1. Tl4SbAsBi2 (I-4): MACE-MPA-0 (machine-learned potential) ΔEf 0.17 eV/atom